Computed values

At the r²SCAN with HSE06 band edges level, a Se-on-P substitution in cubic boron monophosphide (chemical potentials referenced to the elemental phases) (remark: not checked against measurements) shows a formation energy (EF = Eg/2) of 1.85 eV and an equilibrium charge state for a mid-gap Fermi level of 1 e.
According to r²SCAN+rVV10, a C atom (in C6H18N3Sn; bonded to 3 H and N; one of 6 alike) of the adsorbed product of the step Ge-H* + Sn(NMe2)4 → Ge-Sn(NMe2)3* + HNMe2 on H–Ge(100)(2×1) with one Ge–H bond per dimer atom (coverage 0.78 × 10¹⁴ cm⁻²) (remark: the product may have lower forms) has a shortest C–H bond length of 1.09 Å, a longest C-H bond distance of 1.10 Å, a C-N bond distance of 1.45 Å and a height above the topmost non-hydrogen atom of the adsorbate-free surface of 3.9 Å.
At the RPBE//rev-vdW-DF2 level, the elementary step Si3H8* → SiH3SiHSiH3* + H* on the EtCp-precovered (3.4 per nm²) Si-terminated CoSi2(111) surface (1.49 nm² of surface per periodic cell) (remark: the layer has a lower arrangement that the search missed) shows a TS energy vs. gas-phase reactant of 3.46 eV.
At the HSE06-D3(BJ)//r²SCAN+rVV10 level, the reaction N-SiH2(NHtBu)* + NH2 → N-SiH2(NH2)* + NHtBu (ligand's substitution by a radical; following N-H* + SiH2(NHtBu)2 → N-SiH2(NHtBu)* + tBuNH2; the grafted Si is bonded to one NH of the surface) on NH2/NH-terminated β-Si3N4(0001) (6.0 NH2 nm⁻², 6.0 NH nm⁻²) (cell cross-section 1.50 nm² parallel to the surface) (remark: not checked against measurements; the surface has already gained unpaired spins) shows an adsorption energy before reaction, E(adsorbed) − E(separated) of -0.27 eV.